formula & symmetry & system & functional & remark & result \\
\hline
gaseous CrO2Cl(NH2) & - & name: amidochlorodioxochromium & binary-encounter-Bethe (BEB) theory on Hartree-Fock orbitals with an ωB97M-V threshold & not checked against measurements; its ionization threshold is unsure; Hartree-Fock's electronic state may differ from DFT's & total electron-impact ionization cross section Q$_{ion}$(12 eV) 0.119 Å²; total electron-impact ionization cross section Q$_{ion}$(15 eV) 0.754 Å²; total electron-impact ionization cross section Q$_{ion}$(20 eV) 2.72 Å²; total electron-impact ionization cross section Q$_{ion}$(30 eV) 6.03 Å²; total electron-impact ionization cross section Q$_{ion}$(50 eV) 9.20 Å²; total electron-impact ionization cross section Q$_{ion}$(70 eV) 10.2 Å² \\
bare monoclinic HfO2(-111) & - & C atom (bonded to 2 H, C and Ga; C-C 1.53 Å, C-Ga 2.00 Å) of intact adsorbed GaEt3, coverage 0.76 per nm² & r²SCAN on r²SCAN+rVV10 geometries & - & Bader effective charge of carbon in the ground state -0.27 e; Bader charge on core-ionised C, counting the hole's positive charge -1.12 e; adsorbate Bader electron gain in the core-hole state (overstates charge transfer) 0.13 \\
CdMe2 adsorbed on hydroxylated α-Al2O3(0001), with 15.3 bridging OH per nm² & - & non-dissociative adsorption, θ = 0.73 nm⁻² & r²SCAN+rVV10 & - & net Bader charge of the adsorbate -0.01 e; adsorption-induced vacuum level shift 0.58 eV \\
gas-phase dissociative ionization e⁻ + InMe(OH2) → In(OH2)⁺ + CH3 + 2 e⁻ & - & - & r²SCAN-D4//ωB97X-D3(BJ) & not checked against measurements & reaction threshold energy from thermochemistry at 0 K 7.27 eV \\
NiSi(010) (Pnma, b < a and b < c) with 21.3 H atoms per nm² adsorbed on the clean surface & - & A = 1.13 nm² per surface cell & r²SCAN+rVV10 & a rebuilt layer, which a real surface needn't reach; the starting surface has a lower form & no. of broken back bonds (whole cell) 10 \\
cubic Al (aluminum) & No. 225 & B interstitial at the 60° 1/2⟨110⟩ dislocation, dislocation with b = 1/2⟨110⟩ lying along ⟨110⟩ in the (111) slip plane, defect–image distance 8.5 Å along the line & DFT-PBEsol & the same calculation in r2SCAN missed its lab check & defect–dislocation binding energy, positive for attraction 0.55 eV \\
2H-tungsten disulphide & - & iodine substitutional on sulfur & r²SCAN+rVV10 & the spin is unsure & unpaired-electron count n$_{unp}$ at a net charge of +1 0.0; unpaired-electron count n$_{unp}$ at a net charge of 0 1; I site-projected magnetic moment inside the PAW augmentation sphere, defect charge 0 0.07 μB \\
amorphous Ga-Zn oxide (Ga:Zn = 1:2) & - & O atom (bonded to 4 Zn; 3.19 Å from the defect) at interstitial H (charge +1; as a hydroxyl; nearest metals Zn at 2.5 Å, Zn at 2.7 Å, Zn at 2.8 Å, Ga at 2.8 Å and Ga at 3.1 Å) & LAK on r²SCAN geometries & such values missed their lab check; a learned potential made the glass; includes a lasting rearrangement of the glass & NQCC C_Q for ¹⁷O 2.50 MHz \\
the gas-phase dissociation Ni(allyl) → Ni + allyl & - & - & B2GP-PLYP-D3(BJ)//ωB97X-D3(BJ) & not checked against measurements & bond cleavage energy at 0 K 1.92 eV \\
wurtzite GaN with Mg on 16.7% of the cation sites and Si on 16.7% of the cation sites & - & (0001) film at -2% biaxial strain, one quasi-random Ga32Mg8Si8N48 cell & r²SCAN+rVV10 & - & mean net Bader charge of Ga 1.67 e; mean net Bader charge of Mg 1.69 e; mean net Bader charge of Si 3.15 e; mean net Bader charge of N -1.92 e \\
interstitially incorporated H close to where the HfO$_{2}$/SiO$_{2}$ stack meets a strained Si$_{0.5}$Ge$_{0.5}$(001) layer pseudomorphic to Si & - & 3.0 Å into the amorphous SiO2 from interface 2, the first interface of SiO2 with HfO2, bonded to 1 O at charge +1, bonded to 1 Si at charge -1 & HISS & one site in one model; shallow levels aren't counted & thermodynamically stable charge state for all Fermi levels in the Si$_{0.5}$Ge$_{0.5}$ gap -1 e \\
α-cristobalite SiO$_{2}$(101) with a single-silanol density of 4.9 nm⁻² & - & band of the bend of OH bonded to Si (mixed with the Si-O stretch of OH bonded to Si; motion of the slab's own bonds; the higher in wavenumber of 2 such; 4 modes per cell) at the reacting site before the step O-H* + SiPh(OMe)3 → O-SiPh(OMe)2* + MeOH, A$_{cell}$ = 1.6 nm² & r²SCAN+rVV10 & such values missed their lab check in r2SCAN+rVV10 & lowest harmonic frequency in the band 950 cm-1; ν̃_harm of the band's highest-wavenumber component 983 cm-1; harmonic vibrational frequency for an electric field normal to the surface 951 cm-1; ν̃_harm for in-plane polarised light 962 cm-1 \\
amorphous In-Ga-Zn oxide (In:Ga:Zn = 3:1:1) & - & O atom (bonded to 2 In and 1 Zn; 3.16 Å from the defect) at interstitial H (charge +1; as a hydroxyl; nearest metals In at 2.4 Å, In at 2.5 Å, In at 2.6 Å, Ga at 3.1 Å and In at 3.1 Å) & DFT (r2SCAN) & not checked against measurements; a learned potential made the glass; without the cell's charged background, about 0.2 eV higher per unit of positive charge; with the core hole its sign may differ & initial-state contribution to the O 1s binding energy shift from the average over O atoms in the defect-free film 0.08 eV; initial-state contribution to the O 1s binding energy shift, referenced to the same atom with no defect present 0.04 eV \\
gas-phase reaction Co(iPr-amd)2 → CoH(iPr-amd) + CH3CH(CH3)NC(CH3)NC(CH3)CH3 & - & iPr-amd: N,N'-diisopropylacetamidinate & RPBE//PBE0-D3(BJ) & the same calculation in ωB97M-V missed its lab check on main-group barriers; the saddle lies below the separated products & enthalpy barrier at 298 K for one step 159.3 kJ/mol \\
the reaction cyclo[CCCHCHCCCHCH]* → CHCHCCCHCHCC* on Al/Ir-terminated IrAl(110) & - & - & RPBE//rev-vdW-DF2 & - & barrier height from the adsorbed reactant to the transition state 1.79 eV \\
CH2C(OH)CHCO adsorbed on Ni(111) & - & - & detailed balance with unit sticking on r²SCAN+rVV10//rev-vdW-DF2 & the same calculation in rev-vdW-DF2 missed its lab check on binding energies & desorption rate constant at 200 °C, log10(k/s⁻¹) -10.3; desorption rate constant at 300 °C, log10(k/s⁻¹) -5.2; desorption rate constant at 400 °C, log10(k/s⁻¹) -1.6 \\
single Nb atom on freestanding pristine monolayer GaSe & - & - & RPBE on r²SCAN+rVV10 geometries & the same calculation in r2SCAN+rVV10 missed its lab check & −ΔE$_{ads}$ at the most stable site, relative to the free atom 3.53 eV \\
the gas-phase reaction HfCp2Cl2 + SiH(OSiH3)3 → Hf(Si(OSiH3)3)Cp2Cl + HCl & - & second reactant: a molecular model of a hydride; surface modeled: silica & ωB97M-V//ωB97X-D3(BJ) & not checked against measurements & activation enthalpy at 298 K relative to the separated reactants on the singlet surface 197.5 kJ/mol \\
CH$_{3}$C adlayer on Si-terminated Mo$_{5}$Si$_{3}$(110) & - & lateral cell area: 1.01 nm² & RPBE//rev-vdW-DF2 & not checked against measurements; at best metastable in rev-vdW-DF2 & integral formation energy per adsorbate at 9.0 nm⁻², CH$_{4}$(g)/H$_{2}$(g) references 2.69 eV \\
tetragonal Ni$_{2}$LaSi$_{2}$ & No. 139 & r²SCAN geometry & r²SCAN + Boltzmann transport with a constant mean free path & this method missed its lab check; the bands' parts of the mean Hall coefficient nearly cancel, so unequal scattering could change even its sign & ordinary low-field Hall coefficient R$_{H}$ for B ∥ a at 295 K (negative for electrons) 1.64 ×10⁻¹⁰ m³/C; 295 K low-field ordinary Hall coefficient (B along c, electrons negative, holes positive) -1.38 ×10⁻¹⁰ m³/C; ordinary Hall coefficient R$_{0}$ in the weak-field limit at 295 K, averaged over directions (negative for electron-like carriers) 0.631 ×10⁻¹⁰ m³/C \\
rutile TiO2 with 1 Ce for Ti in 8 formula units & - & stress-free, space group Cm & DFT-PBEsol & not checked against measurements & frequency of the lowest optical mode at Γ in the 24-atom cell without LO-TO splitting 31 cm-1; highest Γ-point optical phonon frequency (24-atom cell, without LO-TO splitting) 790 cm-1 \\
interstitial Na solute atom in organically modified silicate glass (SiCOH) with two methyl groups to every three Si & - & energetically preferred site of each cell, arithmetic mean over cells & HSE06 on r²SCAN geometries & not checked against measurements; the glass is a bond-switching model; charge or spin leaves the guest in some cells; an electronic state is unsure & charge-state transition level (0/+1) referenced to the VBM 6.25 eV \\
wurtzite indium(III) nitride & No. 186 & carbon substitutional on indium & DFT (r2SCAN) & - & QTAIM charge of the C atom with the defect in the +1 charge state 1.23 e \\
clean Co(0001) & - & reaction Ru(EtCp)2 → C14H17Ru* + H* (by C-H scission; Ru(EtCp)2 = bis(ethylcyclopentadienyl)ruthenium) at a full inhibitor layer of (dimethylamino)trimethylsilane (bound by SiMe3(NMe2) → SiC5H14N* + ½ H2; 2.0 per nm²), less one molecule per cell,, slab cell with a surface area of 1.47 nm² & r²SCAN+rVV10 & not checked against measurements & energy of the adsorbed products relative to the separated reactants -1.17 eV \\
adlayer of dmpd on Ru(10-11) & - & 1.59 nm² cell, dmpd: 2,4-dimethylpentadienyl & RPBE//rev-vdW-DF2 & not checked against measurements & integral formation energy per adsorbate at 0.6 nm⁻², CH$_{4}$(g)/H$_{2}$(g) references 6.58 eV; integral formation energy per adsorbate at 1.3 nm⁻², CH$_{4}$(g)/H$_{2}$(g) references 6.68 eV; integral formation energy per adsorbate at 1.9 nm⁻², CH$_{4}$(g)/H$_{2}$(g) references 6.97 eV; integral formation energy per adsorbate at 2.5 nm⁻², CH$_{4}$(g)/H$_{2}$(g) references 7.37 eV \\
4H-SiC & P63mc & interstitial Fe, 4H polytype, charge 0, spin 1, about C3v symmetry, nucleus: Si with 4 C at 1.87 to 1.94 Å and 1 Fe at 2.33 Å, 2.33 Å from the atom with the most spin, mean of 3 alike & r²SCAN on HSE06 geometries & - & net spin within the atom's Voronoi cell 0.003 electrons \\
amorphous In-Ga-Zn oxide (In:Ga:Zn = 1:3:6) & - & Ga atom (bonded to 4 O; 3.55 Å from the defect) at an O vacancy holding one H (charge -1; as H on metal; the missing O was bonded to 1 In, 1 Ga and 2 Zn; nearest metals Ga at 1.9 Å, Zn at 2.0 Å, Zn at 2.3 Å, In at 2.9 Å and Zn at 3.5 Å) & DFT (r2SCAN) & such values missed their lab check; a learned potential made the glass; it may ionize in a larger cell; metals trap two of the electrons, and in HSE06 such forms are almost never as stable as charge +1 & C_Q (e²qQ/h) of ⁷¹Ga 23.8 MHz; quadrupolar asymmetry parameter η$_{Q}$ 0.75 \\
gaseous GaH(OH2) & - & name: aquahydridogallium & ωB97M-V//ωB97X-D3(BJ) & - & proportion of Ga 4p character in the extra electron's orbital at the fragmented anion geometry 97 %; square root of the mean-square radius of the fragmented anion's excess-electron orbital 2.6 Å \\
a-In–Ga–Zn–O with cation ratio In:Ga:Zn = 5:1:3 & - & O atom (bonded to 3 In; 1.78 Å from the defect) at interstitial H (charge -1; as a hydroxyl; nearest metals Zn at 2.3 Å, Zn at 2.6 Å, Zn at 2.6 Å, In at 2.7 Å and Ga at 3.0 Å) & DFT (r2SCAN) & such values missed their lab check; a learned potential made the glass; it may ionize in a larger cell; metals trap two of the electrons, and in HSE06 such forms are almost never as stable as charge +1; the sign means little, as η is near 1 & NQCC C_Q for ¹⁷O 3.82 MHz; quadrupolar asymmetry parameter η$_{Q}$ 0.97 \\
the gas-phase dissociation AlMe2I⁻ → AlMe2⁻ + I & - & - & ωB97M-V//ωB97X-D3(BJ) & not checked against measurements & energy change on dissociation at 0 K 3.33 eV \\
disordered RuO$_{2}$/Ru(0001) with 3.8 OH nm⁻², a stand-in for ruthenium's native oxide & - & reaction Ru(EtCp)2 → C14H17Ru* + H* (by C-H scission, on the surface's metal atoms; Ru(EtCp)2 = bis(ethylcyclopentadienyl)ruthenium) at a full inhibitor layer of (dimethylamino)trimethylsilane (bound by SiMe3(NMe2) + H* → SiC3H9* + C2H7N; 2.5 per nm²), less one molecule per cell,, 10 Pa gas pressure, 1.57 nm² cell & transition-state theory on r²SCAN+rVV10 & not checked against measurements; from a constrained structure, not a true saddle; one patch of a glass that a learned potential made; with estimated vibrations & E$_{a}$(from adsorbed state, 250 °C) in the Arrhenius rate law 0.68 eV; log10 of the first-order pre-exponential factor for reaction of the adsorbed species in s⁻¹ at 250 °C 12.6; log10(k/s⁻¹) from the adsorbed state at 250 °C 6.0; log10 of the site-normalised forward rate (s⁻¹) at 250 °C, reverse step neglected -0.5 \\
clean Cu(111) & - & reaction CH3S* → CH3* + S* at a full inhibitor layer of methanethiol (bound by MeSH → CH3S* + ½ H2; 6.1 per nm²), slab cell with a surface area of 1.48 nm² & transition-state theory on rev-vdW-DF2//r²SCAN+rVV10 & r2SCAN+rVV10 missed its lab check on layers' densities and losses & forward Arrhenius activation energy at 250 °C 1.23 eV; base-10 logarithm of the forward rate constant in s⁻¹ at 250 °C 0.9; log10 of the site-normalised forward rate (s⁻¹) at 250 °C, reverse step neglected 0.9 \\